Calculations on the reaction Mo(C6H6)2 → C12H11Mo* + H* (by C-H scission) at a full inhibitor layer of (dimethylamino)trimethylsilane (bound by SiMe3(NMe2) → SiC5H14N* + ½ H2; 2.0 per nm²), less one molecule per cell, on pristine W(110) (1.48 nm² supercell, gas pressure 10 Pa) with transition-state theory on optB88-vdW//r2SCAN+rVV10 (remark: not checked against measurements; with estimated vibrations) yield an Arrhenius activation energy of the reaction from the adsorbed state at 250 °C of 0.12 eV, a log10 of the first-order rate constant for reaction of the adsorbed species, in s⁻¹, at 250 °C of 11.9 and a log10 of the back-reaction rate constant in s⁻¹ at 250 °C of 8.2.

Calculations on the reaction C5HF6O2* + H2 → Hhfac + H* at a full inhibitor layer of hexafluoroacetylacetone (enol) (bound by Hhfac + NH2* → C5HO2F6* + NH3; 1.7 per nm²) on amorphous Si₃N₄ with surface densities of 4.3 NH₂ and 4.3 NH per nm² (1.16 nm² supercell, gas pressure 10 Pa) with transition-state theory on r2SCAN+rVV10 (remark: this method missed its lab check on layers' densities and losses; its edge-sharing tetrahedra may be unusually reactive; one patch of a glass that a learned potential made; the slab has a lower form) yield an Arrhenius activation energy of the reaction from the adsorbed state at 250 °C of 1.97 eV, a log10 of the prefactor of the reaction from the adsorbed state in s⁻¹ at 250 °C of 8.9, a log10 of the first-order rate constant for reaction of the adsorbed species, in s⁻¹, at 250 °C of -10.1, a log10 of the back-reaction rate constant in s⁻¹ at 250 °C of -0.3, an Arrhenius desorption energy E_des of the gaseous product, T = 250 °C of 0.58 eV and a log10 of the frequency factor for desorption of the gaseous product in s⁻¹ at 250 °C of 17.5.

Calculations on the reaction O-H* + HfCp2Cl2 → O-Hf(C5H5)2Cl* + HCl (HfCp2Cl2 = dichlorobis(cyclopentadienyl)hafnium) on methylated amorphous SiO2 (a model of SiOCH), with 2.8 Si-CH3 and 1.4 OH per nm² (1.45 nm² cell, gas at 10 Pa) with transition-state theory on rev-vdW-DF2//r2SCAN+rVV10 (remark: this method missed its lab check on sticking probabilities; one patch of a glass that a learned potential made; the slab may have a lower form) yield an Arrhenius activation energy of the reaction from the adsorbed state at 250 °C of 0.60 eV, a log10 of the first-order rate constant for reaction of the adsorbed species, in s⁻¹, at 250 °C of 6.0, a log10 of the back-reaction rate constant in s⁻¹ at 250 °C of 8.1 and a base-10 logarithm of the reactive sticking coefficient, 250 °C of -5.5.

Calculations on the reaction MoF6 → MoF6* (between the inhibitors) at a full inhibitor layer of butanal (bound by butanal → C4H7O* + ½ H2; 5.6 per nm²), less one molecule per cell, on pristine TiN(100) (1.78 nm² supercell, gas pressure 10 Pa) with transition-state theory on optB88-vdW//r2SCAN+rVV10 (remark: not checked against measurements; a lower path may exist; from a constrained structure, not a true saddle; the top may be a constrained point on the way into the layer; with estimated vibrations) yield an Arrhenius activation energy of the reaction from the adsorbed state at 400 °C of 2.10 eV, a log10 of the first-order rate constant for reaction of the adsorbed species, in s⁻¹, at 400 °C of -1.1, a log10 of the back-reaction rate constant in s⁻¹ at 400 °C of -0.3 and a base-10 logarithm of the reactive sticking coefficient, 400 °C of 0.0.